Computed values

DFT-r2SCAN gives a palladium-for-nickel substitution in Fe2Ir9Ni in P4/mmm (1/4 substitution) a DOS near EF (about ±0.4 eV) of 1.031 states/eV per atom, a spin polarization near the Fermi level of 11.39 % and a largest single-site spin moment (m_max) of 3.291 Bohr magnetons.
HSE12s gives hcp Ru a DOS near EF (about ±0.4 eV) of 0.609 states/eV per atom.
r2SCAN+rVV10+SOC predicts that ordered SrPd2P0.5Sb1.5 in P-4m2 has a DOS near EF (about ±0.4 eV) of 0.465 states/eV per atom.
DFT-HSE06 gives Mn2FeCo5B4 in Cm a DOS near EF (about ±0.4 eV) of 0.211 states/eV per atom, a spin polarization near the Fermi level of -18.09 % and a largest single-site spin moment (m_max) of 3.178 Bohr magnetons.
DFT-r2SCAN predicts that S substituting for Te in rock-salt GaTe in Fm-3m (1 in 27) (remark: doubtful) has a DOS near EF (about ±0.4 eV) of 0.439 states/eV per atom.
DFT (LDA) predicts that a neutral hydrogen interstitial defect in YSc2InN in P4/mmm (30 atoms per supercell) has a DOS near EF (about ±0.4 eV) of 0.465 states/eV per atom.
vdW-DF3-opt2 gives neutral interstitial tin in ordered Sn0.5Ge0.4375Si0.0625 in P3m1 (48 atoms per supercell) a DOS near EF (about ±0.4 eV) of 0.199 states/eV per atom.
AM05 predicts that a magnesium-for-indium substitution (site 1 of 5) in Ba2AgIn7 in C222 (1/21 substitution) has a DOS near EF (about ±0.4 eV) of 0.396 states/eV per atom.
DFT-r2SCAN predicts that a tin-for-silicon substitution in LaPd2Al4Si in P4/nmm (1/4 substitution) has a DOS near EF (about ±0.4 eV) of 0.337 states/eV per atom.
DFT-PBEsol gives YNi2GeP in I4mm a DOS near EF (about ±0.4 eV) of 0.516 states/eV per atom.
DFT-PBEsol predicts that a neutral Al-on-Hf antisite in HfAlC2 in P4/mmm (32-atom cell) has a DOS near EF (about ±0.4 eV) of 0.516 states/eV per atom.
SOGGA predicts that a nickel-for-cobalt substitution in WCo in P63/mmc (1/18 substitution) has a DOS near EF (about ±0.4 eV) of 0.928 states/eV per atom.
HSE03 predicts that neutral antisite tantalum on the niobium sublattice in Ta3Nb2Fe in Cmmm (24 atoms per supercell) has a DOS near EF (about ±0.4 eV) of 0.990 states/eV per atom, a spin polarization near the Fermi level of 2.66 % and a largest single-site spin moment (m_max) of 2.861 Bohr magnetons.
DFT-r2SCAN gives a silver-for-gold substitution (next to 2 Ni and 6 Sn) in Ni2Au3CuSn6 in P-31m (1/9 substitution) a DOS near EF (about ±0.4 eV) of 0.387 states/eV per atom.
r2SCAN+SOC gives an indium-for-aluminum substitution (next to 4 Al, 2 Nb and 6 Ti) in Ti2NbAl3 in Cmmm (1/18 substitution) a DOS near EF (about ±0.4 eV) of 0.617 states/eV per atom.
DFT (LDA) predicts that a neutral vacant selenium site (site 2 of 3) in Ta2PdSe6 in C2/m (27 atoms per supercell) has a DOS near EF (about ±0.4 eV) of 0.235 states/eV per atom.
BEEF-vdW predicts that a phosphorus-for-arsenic substitution in ordered In0.75Al0.25As0.25Sb0.75 in P3m1 (1/4 substitution) has a DOS near EF (about ±0.4 eV) of 0.079 states/eV per atom.
DFT-r2SCAN predicts that a neutral hydrogen interstitial defect in HfTaTi2Se8 in Cm (36 atoms per supercell) has a DOS near EF (about ±0.4 eV) of 0.395 states/eV per atom.
HSEsol gives an antimony-for-molybdenum substitution in Mo2GaC MAX phase in P63/mmc (1/16 substitution) a DOS near EF (about ±0.4 eV) of 0.454 states/eV per atom.
DFT-r2SCAN gives IrPtGe2Si2 in C2/m a DOS near EF (about ±0.4 eV) of 0.224 states/eV per atom.
r2SCAN+rVV10 predicts that a neutral vacant sulfur site (site 2 of 4) in TaNb2ReS8 in Imm2 (24 atoms per supercell) has a DOS near EF (about ±0.4 eV) of 0.242 states/eV per atom.
DFT (LDA) gives TiMoS2Se2 in P3m1 a DOS near EF (about ±0.4 eV) of 0.306 states/eV per atom.
DFT-HSE06 gives a carbon-for-sulfur substitution in Y6CuSe3S2 in C2/m (1/8 substitution) a DOS near EF (about ±0.4 eV) of 0.337 states/eV per atom.
DFT-PBEsol predicts that Sc8As3Te4S in R-3m has a DOS near EF (about ±0.4 eV) of 0.458 states/eV per atom.